crystal & space group & system & measured & theory & remark & result \\
\hline
tetragonal Au$_{4}$Ni$_{2}$RuFe & P4mm & 2:2 superlattice & - & DFT (PBEsol) & - & volume per atom 14 Å³/atom \\
orthorhombic Ga$_{2}$RuNiSc$_{2}$ & Pmma & 1:1 superlattice & - & SevenNet-l3i5 (machine-learned potential) & - & bulk elastic modulus 119 GPa \\
BaCrNiAs2 & I-4m2 & - & - & SevenNet-0 (machine-learned potential) & doubtful: it relaxed to a cell whose proportions differ from the given one's by over 8% & volume per atom 21 Å³/atom \\
orthorhombic CdScCsS$_{3}$ & Cmcm & - & - & WC & - & onset of the high-absorption region (α ≥ 10/μm) 2.606 eV; optical reflectivity at a wavelength of 589 nm 24.62 %; n at 589 nm 2.967; extinction coefficient κ (λ = 589 nm) 0.094; n at 193 nm 1.915; extinction coefficient κ (λ = 193 nm) 1.401 \\
Pd3Ag2Sb & Cmmm & - & - & mBEEF & - & density of electronic states g(E) within roughly 0.4 eV on either side of the Fermi level 0.392 states/eV per atom \\
Zr4NiCo & I422 & - & - & DFT-LDA & - & density of electronic states g(E) within roughly 0.4 eV on either side of the Fermi level 1.218 states/eV per atom \\
zinc-blende Si$_{0.5}$Ge$_{0.5}$ & F-43m & - & Si0.5Ge0.5 (alloy, amorphous): optical gap 1.43 eV (film, hydrogenated a-Si,Ge:H, about 50 at.% Ge, magnetron sputtered, Tauc plot) & LC-ωPBE & - & theoretical band gap 5.3 eV \\
triclinic Hg$_{3}$Cd$_{3}$S$_{4}$Se$_{2}$ & P1 & 1:1 superlattice & - & r2SCAN meta-GGA & - & electron effective mass 0.04 m_e \\
rhombohedral PbLiNaGeBr$_{3}$Cl$_{3}$ & R3 & 1:1 superlattice & - & HSE06 hybrid DFT & - & ρ 3.651 g/cm³; average nearest-neighbour interatomic distance 2.589 Å; cell length a 7.279 Å; c-axis length 19.50 Å; Cl–neighbour distance averaged over the 4 closest atoms 2.819 Å; Br–neighbour distance averaged over the 4 closest atoms 2.952 Å \\
rhombohedral CdZnC$_{2}$N$_{4}$ & R-3m & 2:2 superlattice & - & BEEF-vdW & - & 50th-percentile optical transition energy 6.596 eV \\
orthorhombic AuAgCuPt$_{2}$Ba & Pma2 & 2:2 superlattice & - & DFT (PBEsol) & - & volume per atom 19 Å³/atom \\
NiO2 & - & sheet, two layers, turned 180°, O over Ni & - & rVV10 & - & bilayer E$_{bind}$ per unit area 0.389 J m-2 \\
Nb2C & P-3m1 & - & - & DFT (PBEsol) & - & density of electronic states g(E) within roughly 0.4 eV on either side of the Fermi level 0.526 states/eV per atom \\
In₂AlGaSe₆ & R3m, rhombohedral & superlattice with a 1 + 1 repeat & - & SevenNet-l3i5+D3(BJ) (machine-learned potential) & - & elastic tensor component C$_{44}$ 8.32 GPa; Poisson's ratio (Hill) 0.314 \\
BSe & - & two-dimensional crystal, 180°-twisted bilayer with Se in the hollow position & - & HSE06+D3 & - & electron affinity 2.7 eV \\
tetragonal ZrCeS$_{4}$ & P4/nmm & 2:2 superlattice & - & MS-PBEl & - & enthalpy of formation -1.5 eV/atom \\
hexagonal CdMnSe$_{2}$ & P-6m2 & 2:2 superlattice & - & HSE06 hybrid DFT & not the ground state & magnetic moment 1.2 μB/atom \\
tetragonal ZnAuMg$_{2}$Ba & I4mm & - & - & SevenNet-0 (machine-learned potential) & doubtful: it relaxed to a cell whose proportions differ from the given one's by over 8% & enthalpy of formation -0.4 eV/atom \\
orthorhombic TaTeSe$_{3}$ & Ama2 & - & - & r2SCAN meta-GGA & - & theoretical band gap 0.0 eV \\
TaNbAl6 & P4/nmm & 2 + 2 superlattice & - & r2SCAN meta-GGA & - & enthalpy of formation -0.4 eV/atom \\
cubic Zr$_{4}$C & Pm-3m & - & - & BEEF-vdW & - & theoretical band gap 0.0 eV \\
monoclinic Cu$_{2}$LaCaSi$_{2}$Ge$_{2}$ & Cm & 2:2 superlattice & - & r2SCAN meta-GGA & - & volume per atom 19 Å³/atom \\
TaNbS4 & P-3m1 & 2 + 2 superlattice & - & rVV10 & - & volume per atom 20 Å³/atom \\
orthorhombic ordered Sc$_{0.5}$Ga$_{0.5}$N & Pmc2$_{1}$ & - & - & r2SCAN meta-GGA & - & onset of the high-absorption region (α ≥ 10/μm) 4.052 eV; optical reflectivity at a wavelength of 589 nm 19.35 %; n at 589 nm 2.571; extinction coefficient κ (λ = 589 nm) 0.000; n at 193 nm 2.279; extinction coefficient κ (λ = 193 nm) 2.074 \\